DFT results

| formula | functional | nearest-neighbor distance from adsorbate Co to surface Co [Å] | smallest bond length between Co of the adsorbate and Al of the surface [Å] | smallest bond length between C of the adsorbate and Co of the surface [Å] | smallest bond length between C of the adsorbate and Al of the surface [Å] | Co-C bond length of the adsorbed species [Å] | longest C-O bond length in the adsorbate [Å] |
|---|---|---|---|---|---|---|---|
| Co(CO)2 adsorbed on CoAl(110) exposing both Al and Co atoms | rev-vdW-DF2 | 2.23 | 2.67 | 1.81 | 2.48 | 1.89 | 1.25 |